Relaxed structures from a DFT study of these cases:
- bis(acetylacetonato)dioxomolybdenum adsorbed on a full inhibitor layer of acetic acid (bound by AcOH + OH* → C2H3O2* + H2O; 5.4 per nm²) on amorphous Al2O3 with 7.2 OH per nm²
- the reaction O-H* + MoO2(acac)2 → O-MoO2(acac)* + Hacac (MoO2(acac)2 = bis(acetylacetonato)dioxomolybdenum) at a full inhibitor layer of acetic acid (bound by AcOH + OH* → C2H3O2* + H2O; 5.4 per nm²) on amorphous Al2O3 with 7.2 OH per nm²
- the reaction [C2H3O2]* + MoO2(acac)2 → acac* + [C2H3O2]MoO2(acac)* (MoO2(acac)2 = bis(acetylacetonato)dioxomolybdenum) at a full inhibitor layer of acetic acid (bound by AcOH + OH* → C2H3O2* + H2O; 5.4 per nm²) on amorphous Al2O3 with 7.2 OH per nm²
- bis(acetylacetonato)dioxomolybdenum adsorbed on a full inhibitor layer of acetic acid (bound by AcOH + OH* → C2H3O2* + H2O; 5.4 per nm²), less one molecule per cell, on amorphous Al2O3 with 7.2 OH per nm²
- the reaction [C2H3O2]* + MoO2(acac)2 → acac* + [C2H3O2]MoO2(acac)* (MoO2(acac)2 = bis(acetylacetonato)dioxomolybdenum) at a full inhibitor layer of acetic acid (bound by AcOH + OH* → C2H3O2* + H2O; 5.4 per nm²), less one molecule per cell, on amorphous Al2O3 with 7.2 OH per nm²
- the reaction O-H* + MoO2(acac)2 → O-MoO2(acac)* + Hacac (MoO2(acac)2 = bis(acetylacetonato)dioxomolybdenum) at a full inhibitor layer of acetic acid (bound by AcOH + OH* → C2H3O2* + H2O; 5.4 per nm²), less one molecule per cell, on amorphous Al2O3 with 7.2 OH per nm²

They can include metastable forms and reference structures, such as a clean host or a free molecule. Learned potentials proposed many of the starting structures, and made any amorphous part.

A slab (Al36C15H30MoO70), relaxed in r2SCAN+rVV10 with the first 52 atoms held:
152
Lattice="10.3634 0 0 -0.0736 10.699 0 0 0 30" pbc="T T F"
H 0.559 4.656 6
H 9.607 0.713 6.199
H 5.632 10.403 6.731
O 0.467 5.129 6.829
O 9.748 10.666 6.761
H 9.216 6.821 7.071
O 5.081 10.394 7.52
H 5.85 3.325 7.611
H 1.074 0.032 7.696
O 8.667 6.339 7.703
O 9.895 2.857 7.856
O 7.309 9.059 7.923
O 7.394 1.112 8.008
O 5.21 2.731 8.013
O 2.407 3.369 8.13
Al 9.449 4.684 8.081
Al 1.776 5.05 8.104
O 2.843 6.349 8.106
Al 8.641 10.293 8.097
O 1.708 0.529 8.281
Al 1.059 2.227 8.485
Al 5.694 1.061 8.626
O 7.882 4.029 8.639
O 9.609 8.793 8.656
Al 8.473 2.212 8.85
Al 5.698 9.097 8.78
Al 8.071 7.672 8.858
O 3.776 9.044 9.201
Al 3.864 3.176 9.336
O 0.419 4.942 9.326
O 9.387 0.712 9.424
Al 3.141 7.388 9.432
O 4.031 1.361 9.509
O 6.329 7.542 9.528
Al 2.936 10.63 9.5
O 5.972 10.427 9.972
Al 6.879 4.149 10.114
O 0.801 2.328 10.245
O 5.134 4.168 10.174
Al 10.305 8.272 10.16
O 1.593 7.613 10.329
O 9.011 7.104 10.36
O 7.605 2.534 10.503
O 2.728 4.054 10.619
Al 0.226 0.58 10.739
O 4.096 6.629 10.674
Al 0.954 4.024 10.781
O 1.936 10.629 10.955
O 7.274 5.504 11.122
Al 5.875 6.843 11.183
O 9.971 9.604 11.252
Al 4.009 4.947 11.604
Al 5.891 10.166 11.64
Al 8.89 5.9 11.66
O 10.025 4.512 11.888
Al 8.073 1.863 12.089
Al 2.021 7.26 12.136
O 6.408 8.508 12.136
O 9.745 1.255 12.255
O 6.879 0.648 12.562
O 5.282 5.955 12.616
O 4.447 10.6 12.594
O 4.567 3.613 12.749
O 2.495 5.641 12.678
O 0.335 7.475 12.721
Al 2.582 10.419 12.664
Al 10.098 9.132 12.913
O 2.916 8.567 13.027
O 2.37 1.455 13.229
O 7.734 3.212 13.181
O 8.555 5.908 13.396
O 0.92 10.216 13.551
Al 3.585 2.564 13.748
Al 6.094 3.497 13.735
Al 9.497 4.28 13.746
Al 0.479 1.23 13.755
Al 6.991 8.609 13.854
O 8.76 8.573 13.933
Al 5.589 0.401 14.031
O 0.181 2.892 14.222
Al 5.122 6.171 14.302
Al 9.687 6.925 14.366
O 5.211 2.051 14.465
Al 2.143 5.4 14.502
O 0.396 5.492 14.502
O 5.591 7.833 14.64
Al 3.734 8.383 14.651
O 2.821 3.746 14.83
O 6.86 10.161 14.775
O 3.49 6.554 14.903
O 6.11 4.852 14.959
O 4.237 10.15 15.11
O 9.595 0.9 15.283
O 0.524 7.943 15.406
H 2.208 3.358 15.502
O 8.715 3.977 15.496
O 8.429 6.696 15.818
Al 8.178 10.637 15.844
O 2.128 0.999 15.853
Al 9.818 2.634 15.897
Al 7.562 5.145 15.986
O 2.463 8.777 16
C 1.324 8.25 16.295
H 8.312 7.491 16.371
Mo 3.423 0.216 16.658
O 0.952 3.35 16.711
O 1.829 5.385 16.718
O 8.399 9.191 16.929
O 7.373 1.015 16.993
O 4.46 1.444 17.154
H 4.837 3.804 17.212
C 1.144 4.506 17.263
H 4.403 5.501 17.309
O 9.009 2.401 17.588
O 7.105 5.134 17.67
C 1.017 8.061 17.733
C 7.929 1.809 17.829
H 0.182 7.378 17.841
O 4.285 9.394 17.832
C 4.764 4.651 17.897
H 1.896 7.669 18.239
H 0.771 9.032 18.165
C 8.689 9.326 18.214
O 2.244 0.243 18.327
C 6.098 4.971 18.514
H 9.82 4.98 18.455
C 0.511 4.724 18.606
H 8.095 7.241 18.569
H 4.038 4.428 18.676
O 9.18 10.342 18.674
H 5.703 7.608 18.76
H 6.164 2.031 18.98
C 4.173 9.056 19.049
C 7.243 2.018 19.132
H 1.002 5.531 19.146
C 8.378 8.149 19.098
H 0.522 3.8 19.18
H 4.221 6.988 19.479
C 4.913 7.835 19.469
H 7.582 2.927 19.62
C 2.377 10.625 19.56
O 6.256 5.096 19.712
H 9.235 7.955 19.742
H 7.483 1.155 19.757
H 7.558 8.437 19.757
C 3.343 9.722 19.966
H 0.482 0.349 20.201
C 1.505 0.561 20.521
H 1.635 1.645 20.472
H 5.316 7.914 20.479
H 3.382 9.431 21.006
H 1.67 0.222 21.541

A slab (Al36C20H38MoO72), relaxed in r2SCAN+rVV10 with the first 52 atoms held:
167
Lattice="10.3634 0 0 -0.0736 10.699 0 0 0 30" pbc="T T F"
H 0.559 4.656 6
H 9.607 0.713 6.199
H 5.632 10.403 6.731
O 0.467 5.129 6.829
O 9.748 10.666 6.761
H 9.216 6.821 7.071
O 5.081 10.394 7.52
H 5.85 3.325 7.611
H 1.074 0.032 7.696
O 8.667 6.339 7.703
O 9.895 2.857 7.856
O 7.309 9.059 7.923
O 7.394 1.112 8.008
O 5.21 2.731 8.013
O 2.407 3.369 8.13
Al 9.449 4.684 8.081
Al 1.776 5.05 8.104
O 2.843 6.349 8.106
Al 8.641 10.293 8.097
O 1.708 0.529 8.281
Al 1.059 2.227 8.485
Al 5.694 1.061 8.626
O 7.882 4.029 8.639
O 9.609 8.793 8.656
Al 8.473 2.212 8.85
Al 5.698 9.097 8.78
Al 8.071 7.672 8.858
O 3.776 9.044 9.201
Al 3.864 3.176 9.336
O 0.419 4.942 9.326
O 9.387 0.712 9.424
Al 3.141 7.388 9.432
O 4.031 1.361 9.509
O 6.329 7.542 9.528
Al 2.936 10.63 9.5
O 5.972 10.427 9.972
Al 6.879 4.149 10.114
O 0.801 2.328 10.245
O 5.134 4.168 10.174
Al 10.305 8.272 10.16
O 1.593 7.613 10.329
O 9.011 7.104 10.36
O 7.605 2.534 10.503
O 2.728 4.054 10.619
Al 0.226 0.58 10.739
O 4.096 6.629 10.674
Al 0.954 4.024 10.781
O 1.936 10.629 10.955
O 7.274 5.504 11.122
Al 5.875 6.843 11.183
O 9.971 9.604 11.252
Al 4.009 4.947 11.604
Al 5.861 10.173 11.637
Al 8.889 5.893 11.663
O 10.046 4.519 11.926
Al 8.034 1.872 12.097
Al 2.033 7.331 12.135
O 6.355 8.486 12.1
O 9.718 1.285 12.25
O 2.436 5.651 12.546
O 4.398 10.609 12.549
O 6.829 0.671 12.558
O 5.28 5.916 12.596
Al 2.556 10.431 12.739
O 4.498 3.62 12.804
O 0.366 7.515 12.779
Al 10.073 9.158 12.92
O 2.905 8.564 13.134
O 7.681 3.21 13.194
O 2.316 1.466 13.368
O 8.592 5.936 13.408
O 0.862 10.262 13.569
Al 0.395 1.269 13.766
Al 6.047 3.453 13.768
Al 9.501 4.32 13.801
Al 6.955 8.516 13.796
Al 3.523 2.593 13.864
O 8.715 8.576 13.875
Al 5.484 0.378 14.018
O 0.113 2.905 14.333
Al 2.114 5.378 14.266
Al 5.062 6.078 14.275
Al 9.7 6.987 14.391
O 5.139 2.03 14.503
O 0.428 5.55 14.61
O 5.602 7.706 14.614
O 6.731 10.039 14.668
O 3.406 6.486 14.814
Al 3.829 8.302 14.77
O 2.79 3.844 14.87
O 6.066 4.82 15
O 4.048 10.137 14.984
O 9.418 0.908 15.274
O 8.666 4.085 15.464
O 0.38 8.157 15.452
O 8.356 6.804 15.802
Al 7.975 10.635 15.762
Al 9.539 2.617 15.938
H 2.542 3.75 15.885
H 4.022 10.354 15.929
Al 7.528 5.233 15.987
H 8.275 7.564 16.405
O 6.811 1.029 16.478
C 0.878 8.236 16.596
O 3.876 8.253 16.669
H 4.42 5.585 16.792
O 1.417 9.341 16.947
H 1.486 6.28 16.978
O 8.329 9.411 17.03
O 2.454 1.204 17.056
O 0.342 2.99 17.204
O 2.324 3.987 17.278
C 7.092 1.916 17.353
O 8.221 2.454 17.396
C 0.908 7.054 17.486
H 10.272 6.631 17.592
C 4.362 7.589 17.637
O 6.97 5.184 17.674
C 4.226 6.113 17.72
C 1.282 3.571 17.82
H 5.511 3.217 17.851
H 3.188 5.89 17.96
Mo 1.977 0.081 18.233
H 5.247 1.536 18.328
C 5.99 2.325 18.264
C 8.161 9.609 18.343
O 3.949 10.294 18.355
H 4.846 5.704 18.506
H 1.344 7.286 18.452
O 0.372 0.459 18.629
O 8.972 5.33 18.648
C 7.763 5.184 18.714
H 8.598 7.54 18.796
C 4.938 8.225 18.754
O 7.606 10.571 18.827
C 4.666 9.537 19.1
H 6.397 2.574 19.241
C 8.758 8.536 19.199
H 9.836 8.704 19.227
C 1.114 3.775 19.296
H 0.591 4.722 19.439
H 5.464 7.608 19.47
H 0.484 2.989 19.712
O 1.86 9.134 19.703
H 2.089 3.808 19.776
O 2.526 1.111 19.946
H 6.04 4.768 19.986
C 7.087 5.053 20.058
H 8.367 8.616 20.211
H 5.495 0.417 20.318
C 5.12 10.076 20.422
H 7.165 6.017 20.567
H 7.635 4.327 20.658
H 5.951 9.499 20.82
C 1.57 9.217 20.932
H 0.434 7.422 21.072
H 4.282 10.028 21.124
C 2.183 0.911 21.161
H 2.112 7.265 21.556
C 1.24 7.922 21.615
C 1.606 10.412 21.666
H 3.379 2.525 21.856
H 1.649 2.825 21.906
C 2.416 2.068 22.085
H 0.956 8.055 22.657
H 1.365 10.373 22.718
H 2.382 1.769 23.13

A slab (Al36C20H38MoO72), relaxed in r2SCAN+rVV10 with the first 52 atoms held:
167
Lattice="10.3634 0 0 -0.0736 10.699 0 0 0 30" pbc="T T F"
H 0.559 4.656 6
H 9.607 0.713 6.199
H 5.632 10.403 6.731
O 0.467 5.129 6.829
O 9.748 10.666 6.761
H 9.216 6.821 7.071
O 5.081 10.394 7.52
H 5.85 3.325 7.611
H 1.074 0.032 7.696
O 8.667 6.339 7.703
O 9.895 2.857 7.856
O 7.309 9.059 7.923
O 7.394 1.112 8.008
O 5.21 2.731 8.013
O 2.407 3.369 8.13
Al 9.449 4.684 8.081
Al 1.776 5.05 8.104
O 2.843 6.349 8.106
Al 8.641 10.293 8.097
O 1.708 0.529 8.281
Al 1.059 2.227 8.485
Al 5.694 1.061 8.626
O 7.882 4.029 8.639
O 9.609 8.793 8.656
Al 8.473 2.212 8.85
Al 5.698 9.097 8.78
Al 8.071 7.672 8.858
O 3.776 9.044 9.201
Al 3.864 3.176 9.336
O 0.419 4.942 9.326
O 9.387 0.712 9.424
Al 3.141 7.388 9.432
O 4.031 1.361 9.509
O 6.329 7.542 9.528
Al 2.936 10.63 9.5
O 5.972 10.427 9.972
Al 6.879 4.149 10.114
O 0.801 2.328 10.245
O 5.134 4.168 10.174
Al 10.305 8.272 10.16
O 1.593 7.613 10.329
O 9.011 7.104 10.36
O 7.605 2.534 10.503
O 2.728 4.054 10.619
Al 0.226 0.58 10.739
O 4.096 6.629 10.674
Al 0.954 4.024 10.781
O 1.936 10.629 10.955
O 7.274 5.504 11.122
Al 5.875 6.843 11.183
O 9.971 9.604 11.252
Al 4.009 4.947 11.604
Al 5.876 10.16 11.637
Al 8.882 5.909 11.672
O 10.037 4.535 11.918
Al 8.035 1.868 12.091
Al 2.022 7.318 12.134
O 6.379 8.482 12.122
O 9.719 1.282 12.238
O 2.409 5.631 12.535
O 4.408 10.593 12.541
O 6.835 0.665 12.557
O 5.289 5.907 12.578
Al 2.568 10.415 12.733
O 0.358 7.51 12.789
O 4.445 3.652 12.881
Al 10.079 9.156 12.918
O 2.905 8.546 13.122
O 7.665 3.21 13.174
O 2.335 1.451 13.38
O 8.593 5.953 13.427
O 0.88 10.253 13.543
Al 0.419 1.268 13.737
Al 6.038 3.428 13.766
Al 9.512 4.334 13.78
Al 6.965 8.525 13.837
Al 3.513 2.576 13.932
O 8.734 8.605 13.916
Al 5.485 0.359 14.018
O 0.174 2.941 14.248
Al 2.107 5.362 14.262
Al 5.085 6.072 14.254
Al 9.711 7.006 14.433
O 5.145 2.009 14.513
O 0.428 5.558 14.625
O 5.604 7.701 14.625
O 6.756 10.071 14.69
O 3.427 6.441 14.755
Al 3.809 8.272 14.758
O 2.707 3.802 14.963
O 6.074 4.8 14.971
O 4.074 10.101 14.972
O 9.542 0.943 15.201
O 8.674 4.021 15.45
O 0.424 8.152 15.51
H 2.089 3.478 15.671
Al 8.091 10.663 15.678
O 8.365 6.766 15.805
Al 9.697 2.648 15.904
Al 7.537 5.192 15.924
H 4.019 10.328 15.913
O 7.053 1.188 16.446
O 3.668 8.209 16.621
H 8.368 7.243 16.654
C 0.8 8.378 16.684
O 2.657 1.264 16.771
O 0.73 3.317 16.827
H 4.823 5.64 16.821
H 3.095 5.579 17.024
O 1.291 9.515 16.975
O 8.587 9.623 17.03
H 0.874 6.344 17.259
C 7.434 1.913 17.42
O 8.598 2.38 17.472
C 4.008 5.964 17.464
O 7.005 5.094 17.622
C 3.952 7.444 17.604
C 0.708 7.316 17.724
C 1.016 3.795 18.017
Mo 2.016 0.359 18.062
H 5.667 2.841 18.087
H 10.054 7.308 18.124
O 6.615 9.594 18.08
C 7.829 9.586 18.122
O 0.459 0.975 18.346
O 2.169 3.988 18.36
H 9.396 4.542 18.413
H 4.132 5.486 18.43
O 3.793 10.185 18.375
C 6.429 2.168 18.488
O 7.971 6.894 18.536
H 1.402 7.498 18.541
C 7.293 5.877 18.628
H 5.927 1.229 18.721
C 4.21 7.952 18.883
C 10.246 4.134 18.952
C 4.202 9.3 19.202
H 9.523 9.064 19.334
H 6.887 2.618 19.364
H 9.911 3.216 19.438
C 8.594 9.62 19.412
O 2.713 1.53 19.579
H 4.511 7.251 19.647
H 8.869 10.66 19.612
H 0.242 4.842 19.697
O 1.538 9.74 19.83
H 5.833 4.883 19.87
C 6.778 5.415 19.964
H 7.974 9.231 20.217
H 7.514 4.721 20.381
H 5.635 10.304 20.363
C 4.699 9.767 20.533
H 6.69 6.265 20.637
H 2.455 3.801 20.698
C 2.248 1.703 20.758
C 1.235 10.137 20.989
H 3.99 10.459 20.987
H 4.89 8.933 21.208
C 1.497 0.757 21.45
C 2.662 2.989 21.399
H 10.111 8.719 21.539
H 3.745 2.971 21.554
H 1.388 8.25 21.945
C 0.696 9.095 21.927
H 2.167 3.152 22.355
H 1.194 0.994 22.46
H 0.55 9.473 22.937

A slab (Al36C10H24O66), relaxed in r2SCAN+rVV10 with the first 52 atoms held:
136
Lattice="10.3634 0 0 -0.0736 10.699 0 0 0 27.5" pbc="T T F"
H 0.559 4.656 6
H 9.607 0.713 6.199
H 5.632 10.403 6.731
O 0.467 5.129 6.829
O 9.748 10.666 6.761
H 9.216 6.821 7.071
O 5.081 10.394 7.52
H 5.85 3.325 7.611
H 1.074 0.032 7.696
O 8.667 6.339 7.703
O 9.895 2.857 7.856
O 7.309 9.059 7.923
O 7.394 1.112 8.008
O 5.21 2.731 8.013
O 2.407 3.369 8.13
Al 9.449 4.684 8.081
Al 1.776 5.05 8.104
O 2.843 6.349 8.106
Al 8.641 10.293 8.097
O 1.708 0.529 8.281
Al 1.059 2.227 8.485
Al 5.694 1.061 8.626
O 7.882 4.029 8.639
O 9.609 8.793 8.656
Al 8.473 2.212 8.85
Al 5.698 9.097 8.78
Al 8.071 7.672 8.858
O 3.776 9.044 9.201
Al 3.864 3.176 9.336
O 0.419 4.942 9.326
O 9.387 0.712 9.424
Al 3.141 7.388 9.432
O 4.031 1.361 9.509
O 6.329 7.542 9.528
Al 2.936 10.63 9.5
O 5.972 10.427 9.972
Al 6.879 4.149 10.114
O 0.801 2.328 10.245
O 5.134 4.168 10.174
Al 10.305 8.272 10.16
O 1.593 7.613 10.329
O 9.011 7.104 10.36
O 7.605 2.534 10.503
O 2.728 4.054 10.619
Al 0.226 0.58 10.739
O 4.096 6.629 10.674
Al 0.954 4.024 10.781
O 1.936 10.629 10.955
O 7.274 5.504 11.122
Al 5.875 6.843 11.183
O 9.971 9.604 11.252
Al 4.009 4.947 11.604
Al 5.891 10.16 11.637
Al 8.892 5.913 11.672
O 10.035 4.528 11.904
Al 8.04 1.869 12.092
Al 1.99 7.306 12.109
O 6.391 8.493 12.143
O 9.72 1.28 12.221
O 4.427 10.61 12.53
O 6.867 0.642 12.576
O 2.433 5.652 12.56
O 5.276 5.937 12.617
O 0.315 7.476 12.737
Al 2.581 10.423 12.7
O 4.476 3.631 12.848
Al 10.072 9.13 12.921
O 2.879 8.557 13.04
O 7.698 3.215 13.19
O 2.351 1.45 13.356
O 8.587 5.915 13.419
O 0.885 10.24 13.534
Al 0.438 1.26 13.683
Al 6.056 3.475 13.758
Al 9.485 4.308 13.762
Al 3.545 2.569 13.926
Al 6.937 8.569 13.875
O 8.719 8.59 13.941
Al 5.508 0.376 14.023
O 0.177 2.93 14.191
Al 2.115 5.395 14.284
Al 5.092 6.132 14.314
Al 9.664 6.964 14.447
O 5.198 2.031 14.514
O 0.418 5.528 14.622
O 5.517 7.804 14.642
Al 3.656 8.343 14.692
O 6.78 10.123 14.778
O 2.727 3.826 14.904
O 3.425 6.473 14.854
O 6.097 4.824 14.976
O 4.1 10.126 14.958
O 9.56 0.914 15.17
O 0.481 8.035 15.432
O 8.736 3.966 15.518
H 2.096 3.42 15.556
H 3.68 10.581 15.71
Al 8.137 10.674 15.741
O 8.32 6.695 15.798
Al 9.805 2.593 15.855
Al 7.546 5.106 16.01
O 2.51 8.527 16.148
C 1.337 8.082 16.348
O 2.923 1.364 16.386
H 8.025 7.358 16.457
O 1.108 2.605 16.635
O 7.253 1.118 16.813
C 1.856 1.575 16.958
O 8.753 9.664 17.076
H 0.493 0.116 17.646
O 8.971 2.314 17.556
O 6.887 5.035 17.646
C 7.814 1.844 17.699
H 0.157 6.926 17.72
C 0.982 7.639 17.73
O 7.169 8.222 17.679
C 1.337 0.687 18.046
C 8.061 9.008 17.975
H 1.855 7.223 18.228
H 0.665 8.52 18.292
H 2.112 0.003 18.382
H 6.136 2.663 18.66
C 7.526 5.485 18.711
O 8.725 5.705 18.739
H 0.953 1.292 18.867
C 7.04 2.122 18.942
H 6.727 1.179 19.391
C 8.466 9.215 19.407
H 9.071 10.11 19.545
H 7.626 2.712 19.641
H 6.041 6.628 19.668
H 9.036 8.334 19.715
C 6.622 5.729 19.888
H 5.916 4.909 20.014
H 7.574 9.249 20.032
H 7.203 5.883 20.794
